{"formula": "MgZn3S2Se2", "sg": "P3m1", "case": "neutral Zn interstitial, 64-atom cell", "xc": "r2SCAN+D3(BJ)-ATM", "net spin moment of the cell [μB]": 0.000, "largest spin moment on one atom [μB]": 0.000}
{"formula": "MgSn3O4", "case": "neutral Mg vacancy in a sheet, 32-atom cell", "xc": "LAK", "net spin moment of the cell [μB]": 2, "largest spin moment on one atom [μB]": 0.379}